DFT results

DFT (r2SCAN) gives SrPd2Ge2 [I4/mmm] a superconducting pairing gap of 0.51 meV, a relative spread of the superconducting gap of 50 %, a London penetration depth λ_L of 48 nm, a coherence length of 150 nm, a Sommerfeld constant γ including the electron-phonon factor (1 + λ) of 11 mJ/(K² mol of formula units) and a density of states at the Fermi level for both spins of 0.53 per eV per atom. HSE06 + spin-orbit coupling predicts that positive charge carriers (holes) in Sn4TeSe2S [P2/m, no. 10] has a thermoelectric power at room temperature and a carrier density of 1e+18 cm⁻³ of -43 μV K⁻¹, a thermoelectric power at room temperature and a carrier density of 1e+19 cm⁻³ of -33 μV K⁻¹, a thermoelectric power at room temperature and a carrier density of 1e+20 cm⁻³ of 43 μV K⁻¹ and a thermoelectric power at room temperature and a carrier density of 1e+21 cm⁻³ of 41 μV K⁻¹. r2SCAN+rVV10 predicts that SnICl [Pnma] has a 1D u_rms(Sn) at 298 K of 0.164 Å, a 1D u_rms(I) at 298 K of 0.144 Å and a 1D u_rms(Cl) at 298 K of 0.143 Å. r2SCAN+U and HSE06 gives Magnéli phase Ti8O15 a high-frequency dielectric constant ε_∞ of 6.78, an ε_ion of 44.0, a real part of the refractive index of 2.60, a birefringence of 0.648, a below-gap reflectance of 0.198 and a high-frequency polarizability α_∞ of 38.4 Å³ per formula unit.